First-principles data

* MoO2 (space group Fm-3m): r²SCAN+U net magnetization 0.67 μB/atom
* VOs2 (space group I4_1/amd): DFT-r2SCAN mass density 17.22 g/cc, energy above the convex hull of competing phases 98 meV/atom, energy of cohesion 7.10 eV atom⁻¹, D(E_F) 0.76 per eV per atom
* Cu5GaO4 (space group R-3m): DFT-r2SCAN atomic volume 11.7 Å³ per atom
* BeZnSnAs2Po (space group P3m1): r²SCAN+rVV10 E_form -0.19 eV atom⁻¹